| Formula | Symmetry | Case | Method | Lowest zone-center optical phonon frequency (negative if imaginary) [cm-1] |
|---|---|---|---|---|
| Pd2CuSn | P4/mmm | at 2 GPa | r²SCAN | 98.16 |
| CTe2 | Cmce | at 6 GPa | r²SCAN+D3(BJ) | -55.26 |
| ordered Hg0.5Zn0.5Se0.5Te0.5 | Cc, monoclinic | - | Stillinger-Weber (force field) | 62.90 |
| AgAuK2Te2 | P-6m2, hexagonal | - | GGA-PBEsol | 32.25 |
| AuTi2Zr2 | Cmmm, orthorhombic | - | GGA-PBEsol | 48.47 |
| Al7N5As2 | R3m | - | MACE-MPA-0 (machine-learned potential) | 34.29 |
| InSeSn | R-3m, rhombohedral | - | SevenNet-l3i5+D3(BJ) (machine-learned potential) | 26.22 |
| Nb5PdTaTi | Immm, orthorhombic | - | PET-MAD-S 1.6 (machine-learned potential) | 103.0 |